First-principles data

formula, case, method, remark, initial-state Zn 1s binding-energy shift (relative to its element's mean in the defect-free film) [eV], initial-state Zn 1s binding-energy shift (relative to the same atom without the defect) [eV]
a-InGaZnO4 at a low density of 5.24 g/cm³, "Zn atom (bonded to 3 O and 1 H; to 4 O without the defect; 1.80 Å from the defect) at interstitial H (charge -1; as H on metal; nearest metals Zn at 1.6 Å, Zn at 1.8 Å, Zn at 3.3 Å, Ga at 3.4 Å and Ga at 3.7 Å)", r2SCAN meta-GGA, "not checked against measurements; a learned potential made the glass; usually not the lowest form at this charge; without the cell's charged background, about 0.2 eV higher per unit of positive charge; with the core hole its sign may differ", -0.10, -0.10